Q: What does DFT-r2SCAN give for BaAu9Zn3 [C2/m]?
A: The electrons per atom (filled shells, Ba 5p) is 6.0, the band centre from the Fermi level (filled shells, Ba 5p) is -13.37 eV, the electrons per atom (filled shells, Au 5d) is 9.8, the band centre from the Fermi level (filled shells, Au 5d) is -4.53 eV, the electrons per atom (filled shells, Zn 3d) is 10 and the band centre from the Fermi level (filled shells, Zn 3d) is -7.76 eV.

Q: What does DFT-r2SCAN give for LaPt2Sn [P63/mmc]?
A: The electrons per atom (filled shells, La 5d) is 2.1, the band centre from the Fermi level (filled shells, La 5d) is -2.92 eV, the electrons per atom (filled shells, La 4f) is 0.2, the band centre from the Fermi level (filled shells, La 4f) is -2.29 eV, the electrons per atom (filled shells, Pt 5d) is 9.0 and the band centre from the Fermi level (filled shells, Pt 5d) is -3.30 eV.

Task: estimate the DFT-r2SCAN result for YRuSi2 [Pnma].
Answer: electrons per atom (filled shells, Y 4d) 2.2, band centre from the Fermi level (filled shells, Y 4d) -2.54 eV, electrons per atom (filled shells, Ru 4d) 7.5, band centre from the Fermi level (filled shells, Ru 4d) -2.83 eV, electrons per atom (filled shells, Si 3p) 2.8 and band centre from the Fermi level (filled shells, Si 3p) -3.68 eV

Task: estimate the r2SCAN+rVV10 result for C14H32I4P2Se2 [P-1].
Answer: electrons per atom (filled shells, C 2p) 3.3, electrons per atom (filled shells, H 1s) 0.7, band centre from the valence band top (filled shells, H 1s) -5.28 eV, electrons per atom (filled shells, P 3p) 2.7, electrons per atom (filled shells, Se 4p) 4.4 and band centre from the valence band top (filled shells, Se 4p) -2.14 eV

Task: estimate the DFT-r2SCAN result for CaAgIn6 [P4/mmm].
Answer: electrons per atom (filled shells, Ag 4d) 9.7, band centre from the Fermi level (filled shells, Ag 4d) -5.69 eV, electrons per atom (filled shells, In 5s) 1.1, band centre from the Fermi level (filled shells, In 5s) -5.86 eV, electrons per atom (filled shells, In 5p) 2.2 and band centre from the Fermi level (filled shells, In 5p) -3.24 eV

Task: estimate the DFT-r2SCAN result for MnCu3 [Pm-3m].
Answer: electrons per atom (filled shells, Mn 3d) 5.6, band centre from the Fermi level (filled shells, Mn 3d) -3.38 eV, electrons per atom (filled shells, Cu 3d) 9.8 and band centre from the Fermi level (filled shells, Cu 3d) -3.20 eV

Q: What does DFT-r2SCAN give for La4RuPt [C2/c]?
A: The electrons per atom (filled shells, La 5d) is 2.1, the band centre from the Fermi level (filled shells, La 5d) is -1.82 eV, the electrons per atom (filled shells, La 4f) is 0.2, the band centre from the Fermi level (filled shells, La 4f) is -1.95 eV, the electrons per atom (filled shells, Ru 4d) is 7.3 and the band centre from the Fermi level (filled shells, Ru 4d) is -2.18 eV.

Task: estimate the DFT-r2SCAN result for ordered Mg0.5Zn2.5Pd2 [P4/mmm].
Answer: electrons per atom (filled shells, Pd 4d) 9.6, band centre from the Fermi level (filled shells, Pd 4d) -3.29 eV, electrons per atom (filled shells, Zn 3d) 10 and band centre from the Fermi level (filled shells, Zn 3d) -7.52 eV